DFT results

- Ga2MoO6 in P42/mnm, no. 136: a symmetry test for piezoelectricity largest harvesting figure e31,f²/ε 0.0 GPa, hydrostatic piezoelectric coefficient 0.0 pC/N, largest piezoelectric shear coefficient 0.0 pC/N, largest coupling of a shear thickness vibration 0.0 %
- CaMgMn2O4 in Cmmm, no. 65: a symmetry test for piezoelectricity largest harvesting figure e31,f²/ε 0.0 GPa, hydrostatic piezoelectric coefficient 0.0 pC/N, largest piezoelectric shear coefficient 0.0 pC/N, largest coupling of a shear thickness vibration 0.0 %
- 12H AlON polytypoid (Al6O3N4) in P63/mmc, no. 194: a symmetry test for piezoelectricity largest harvesting figure e31,f²/ε 0.0 GPa, hydrostatic piezoelectric coefficient 0.0 pC/N, largest piezoelectric shear coefficient 0.0 pC/N, largest coupling of a shear thickness vibration 0.0 %
- potassium tantalum oxide in Pm-3m, no. 221: a symmetry test for piezoelectricity largest harvesting figure e31,f²/ε 0.0 GPa, hydrostatic piezoelectric coefficient 0.0 pC/N, largest piezoelectric shear coefficient 0.0 pC/N, largest coupling of a shear thickness vibration 0.0 %